Mg₂PdAu₆ (010) [#12] (3.9 Å thick film) was studied in rev-vdW-DF2 (remark: doubtful: it includes the strain energy of another functional's geometry), where its specific surface energy equals 1.35 J/m2.

BaAgF₅ (100) [#2] (8.3 Å thick film) was studied in AM05 (remark: doubtful: it includes the strain energy of another functional's geometry), where its specific surface energy equals 0.33 J/m2.

Within SG4, the (010) surface of W4Mo4Cr [Fmmm] (14.0 Å film) (remark: doubtful: it includes the strain energy of another functional's geometry) is found to have a specific surface energy of 3.68 J/m2.

Within DFT-r2SCAN, BaSrF₂ (11-20) [#166] (4.4 Å thick film) is found to have a specific surface energy of 0.40 J/m2.